DFT results

compound, space group, theory, colour parameter L*, a* coordinate in CIELAB color space, CIELAB b*, CIELAB chroma
La6Mg22Al, #225, r²SCAN, 87, -1, 7, 7
pyrite-type PdSe2, -, r²SCAN, 71, -1, -6, 6
AgZnGa6, C2/m, r²SCAN, 92, -1, 0.00, 1
SrYAl4, #216, r²SCAN, 82, -6, 3, 7
La5Al, #65, r²SCAN, 88, -1, 2, 2
La3Ni3Ir, Cmcm, r²SCAN, 80, 0.00, 2, 2
CaGeSi, #166, r²SCAN, 72, 3, -4, 5
Fe3Ni2, #71, r²SCAN, 81, 0.00, 0.00, 0.00